Computed values

Calculations on Ag<sub>3</sub>Ni<sub>3</sub>La<sub>2</sub>Sr (P-62m) with PET-OMat-S (machine-learned potential) yield a bulk modulus of 60 GPa. Calculations on Pb2HfS4 (Pbam) with PET-OMAD-S (machine-learned potential) yield a bulk modulus of 46 GPa. With PET-OMat-S (machine-learned potential), we obtain for GaNi<sub>5</sub>As (P4/mmm) a bulk modulus of 170 GPa. Calculations on Au<sub>7</sub>Zr (Fm-3m) with PET-OMat-S (machine-learned potential) yield a bulk modulus of 149 GPa. With DFT-PBEsol, we obtain for In<sub>8</sub>IrCu<sub>3</sub> (Pm-3m) a bulk modulus of 80 GPa. Calculations on Cd<sub>7</sub>MnSeTe<sub>7</sub> (Pmm2) with SevenNet-0 (machine-learned potential) yield a bulk modulus of 35 GPa. Calculations on InIr<sub>7</sub> (Fm-3m) with DFT-HSE06 yield a bulk modulus of 341 GPa. With MACE-MPA-0 (machine-learned potential), we obtain for Nb<sub>7</sub>Si (I4/mmm) a bulk modulus of 192 GPa. Calculations on Rh6Pt (C2/m) with PET-OMat-S (machine-learned potential) yield a bulk modulus of 246 GPa. Calculations on Hf<sub>2</sub>LaKO<sub>6</sub> (P4/mmm) (at the lattice parameters of KLaTi<sub>2</sub>O<sub>6</sub>) with MACE-MPA-0 (machine-learned potential) yield a bulk modulus of 300 GPa. With PET-OMat-S (machine-learned potential), we obtain for Al7P4Sb3 (R3) a bulk modulus of 65 GPa. With Stillinger-Weber (force field), we obtain for Cd<sub>3</sub>S<sub>2</sub>Se (R3m) a bulk modulus of 58 GPa.